- LuHI2 (space group P63/mmc, No. 194), uniaxial strain ∥ [11-20]: +1.6%: PET-MAD-S 1.6+D3(BJ) (machine-learned potential) strain energy per atom 1.851 meV/atom, uniaxial stress σ (positive in tension) 1.413 GPa
- BaSe2Mo2O11 (space group Cmc21, No. 36), +1.5% isotropic strain within the (010) plane: HSE06@PBE calculated lowest direct bandgap 4.264 eV
- LiAgPb2Cl6 (space group R3, No. 146): DFT-LDA (remark: doubtful) orientationally averaged effective hole mass (harmonic average) 4.689 m_e
- Nb2Co4Al3 (space group P-3m1, No. 164): vdW-DF-cx+SOC net magnetic moment μ 0.35 μB per atom
- Mn6Al2BC (space group R-3m, No. 166): DFT (PBEsol) volume 11.0 Å³ per atom
- V2GaB (space group P63/mmc, No. 194), constrained to the V2GaC lattice: HSE06 hybrid DFT K0 220 GPa
- Zr3NiO (space group Cmcm, No. 63), uniaxial strain ∥ [100]: -0.5%: r2SCAN meta-GGA maximum first-shell bond length around nickel 2.658 Å, avg. transverse strain εT 0.147 %
- NdBiSbO4Cl (space group I4/mmm): MACE-MPA-0 (machine-learned potential) volume 17.3 Å³ per atom
- Zn5S3Se2 (space group R3m, No. 160), uniaxial strain ∥ [0001]: -0.75%: r2SCAN meta-GGA calculated bandgap 2.07 eV
- W2SSe3 (space group P3m1, No. 156): DD-r2SCANH calculated bandgap 1.42 eV
- La2Co4InGa3 (space group P-4m2, No. 115), uniaxial strain ∥ [001]: +0.5%: DFT (PBEsol) DOS near EF (about ±0.2 eV) 0.639 states/eV per atom, strain energy per atom 0.094 meV/atom, uniaxial stress σ (positive in tension) 0.493 GPa
- Ga2SiO (space group I-42d): BEEF-vdW volume 17.6 Å³ per atom
- AgCu2GaS4 (space group Pmn21, No. 31), -3% axial strain along [001] at fixed cross-section: BLYP DOS near EF (about ±0.4 eV) 0.652 states/eV per atom
- CuBSSe (space group Cc, No. 9), +1.6% isotropic strain within the (100) plane: HSE06 hybrid DFT volume 15.8 Å³ per atom
- D022 VPt3, uniaxial strain ∥ [001]: -3%: DFT (PBEsol) DOS near EF (about ±0.2 eV) 0.948 states/eV per atom, Fermi velocity averaged over the Fermi surface 2.879 10⁵ m/s, DOS spin polarization near EF 15.37 %, highest spin moment of any atom 0.232 μ_B, strain energy per atom 8.851 meV/atom, uniaxial stress σ (positive in tension) -6.647 GPa; vs lab value: unstrained VPt3 (phase not stated): ordered moment 1 μB (for V, 1.7 K, atomically ordered)
- Cd6STe5 (space group P3m1, No. 156): HSE06 hybrid DFT calculated bandgap 1.20 eV